First-principles data

When a recoiling O atom in HfO2 (monoclinic baddeleyite structure, axes a < b < c, β = 99°, bonded to 3 Hf, 192-atom cell at 0 K, kicked about 3° off [100], 34° from pointing at a bonded neighbour, on a line that passes 1.1 Å from the O atom 2.8 Å ahead) is calculated with r²SCAN molecular dynamics (remark: this method missed its lab check in oxides; from the kinematics of one head-on collision with a free atom), the minimum incident Xe ion energy to transfer the threshold displacement energy (any surviving defect) is 67.1 eV and the knock-on threshold Eth (incident electron energy, any stable defect) is 163 keV. We ran r²SCAN+rVV10 on the band of the rock of CH3 bonded to Si (the highest in wavenumber of 3 such; 3 modes per cell) at the reacting site after the step O-H* + SiMe3(NMe2) → O-SiMe3* + HNMe2 on GaAs(110), with one OH on each top Ga and one H on each top As (1.4 nm² cell) (remark: the product may have lower forms) and found that its harmonic wave number of the lowest-energy mode in the band is 845 1/cm, its ω_harm (highest mode of the band) is 866 1/cm, its harmonic wavenumber ν̃ probed by a surface-normal electric field is 846 1/cm and its harmonic wavenumber for an electric field parallel to the surface is 854 1/cm. We ran r²SCAN+rVV10 on a short-circuited TiN(111)/Hf0.5Zr0.5O2(001)/TiN(111) capacitor with a polar Pca2_1 film and N-terminated electrodes (8 cation planes thick, ordered alloy, rock-salt TiN strained to fit the film, abrupt single-domain model, polarization counted from cubic fluorite, with 1/2 O removed for each outermost cation at its top interface, polarized away from the top interface, at the interface that the polarization points toward) (remark: not checked against measurements; the film reconstructed here) and found that its areal number density of film Hf to electrode Ti contacts is 11.4 per nm², its closest Hf(film)···Ti(electrode) contact is 3.20 Å and its mean contact distance d(Hf_film–Ti_electrode) is 3.53 Å. We ran r2SCAN meta-GGA on a tin-for-carbon substitution in C1 Nb1 [Fm-3m] and found that its net Bader charge of tin is -0.52 e, its magnetic moment on the Sn atom is 0 μB, its V_rel is 19.2 Å3, its shortest Sn-Nb interatomic distance is 2.53 Å and its shortest Sn-C interatomic distance is 3.18 Å. When a Ga atom (with a share of the trapped electrons; neighbours O at 1.90, 1.94 and 2.01 Å; H at 2.07 Å; nearest metal Ga at 2.49 Å; 1.44 Å from the defect) at an O vacancy holding one H (charge -1; as H on metal; the missing O was bonded to 3 Ga; nearest metals Ga at 1.4 Å, Ga at 1.7 Å, Ga at 2.1 Å, Ga at 3.1 Å and Ga at 3.5 Å) in a-Ga2O3 is calculated with r2SCAN meta-GGA (remark: a learned potential made the glass; metals trap two of the electrons), the increase in s-electron count within the atomic sphere relative to the same atom without the defect is 0.12. When the reaction O-GaEt2* + H → O-GaEt(CH2CH2)* + H2 (hydrogen abstraction by a radical; following O-H* + GaEt3 → O-GaEt2* + C2H6; the grafted Ga is bonded to one O and one OH of the surface) on α-cristobalite SiO2(101) surface with 4.9 single silanol groups/nm² (A_cell = 1.63 nm²) is calculated with HSE06-D3(BJ)//r²SCAN+rVV10 (remark: not checked against measurements; no other adsorption site was searched), the energy of adsorption of the unreacted species (exothermic taken as negative) is 0.03 eV. When interstitial F at the Σ3 (112)[1-10] symmetric tilt grain boundary in L12 Al3Sc (0.61 solute atoms per nm²) is calculated with PBEsol + Landauer transport (remark: the same calculation in r2SCAN missed its lab check on pure metals' clean boundaries; may not be converged), the increase in resistance-area product over the clean boundary is 0 fΩ m², the resistance-area product is 1.74 fΩ m², the 1 − T̄ (T̄ = mean electron transmission probability) is 49.5 % and the Landauer conductance per unit cross-sectional area is 0.2851 ×10¹⁵ S/m². We ran HSE06 hybrid DFT on a germanium-for-aluminum substitution paired with a calcium-for-aluminum substitution in alpha-Al2O3 [R-3c] (charge +1, spin 1/2, about C1 symmetry, nucleus: O with 4 Al at 1.87 to 2.18 Å and 1 O at 2.12 Å, with the most spin) and found that its p contribution to the site's PAW-sphere spin magnetisation is 0.420 electrons. We ran r²SCAN+rVV10//rev-vdW-DF2 on CH3O adsorbed on Ru(10-15) precovered with 1.8 (Cp) per nm² (1.69 nm² cell) (remark: the same calculation in rev-vdW-DF2 missed its lab check on clean surfaces) and found that its formation energy E_f with respect to gaseous CH4, H2O and H2 is 0.07 eV. When an O atom (bonded to 2 In and 2 Zn; 3.33 Å from the defect) (the lower in coupling of 2 such) at an O vacancy (charge +2; the missing O was bonded to 2 In and 2 Zn; nearest metals In at 2.2 Å, Zn at 2.5 Å, Zn at 2.5 Å, Zn at 2.9 Å and Zn at 3.2 Å) in amorphous mixed oxide of indium, gallium and zinc in the atomic proportions 5:1:6 is calculated with LAK on r²SCAN geometries (remark: such values missed their lab check; a learned potential made the glass; includes a lasting rearrangement of the glass), the ¹⁷O quadrupole coupling C_Q (eQV_zz/h) is -2.27 MHz. When a tantalum-for-hafnium substitution in ordered Hf0.5Zr0.5O2 [Pc] (total magnetic moment 0 μB for q = -3 and 1 μB for q = -4) is calculated with HISS (remark: the carrier changes its orbital on the way; such barriers missed their lab check, and real ones can be far lower), the activation barrier for capture of an electron at charge -3, Marcus model is 0.13 eV. When the band of the antisymmetric N-C stretch of CH3 bonded to N (mixed with the rock of CH3 bonded to N; the 2nd highest in wavenumber of 3 such; one mode per cell) at the reacting site after the step Hf(NMe2)4 → Hf(NMe2)3* + NMe2* on clean AlN(10-10) slab (0.9 nm² per periodic cell) is calculated with rev-vdW-DF2 (remark: the product may have lower forms), the harm. freq. is 1110 1/cm.